Calculated properties

r²SCAN+DMFT at 600 K with U = 9 eV and no U on the anions, paramagnetic, at long wavelengths predicts that Ca2V3O8 (space group C2/m) (u: 9.0, double counting: following, bands: r2scan, kelvin: 600, wavelength: 633) has a DMFT refractive index n in the long-wavelength limit of 2.38.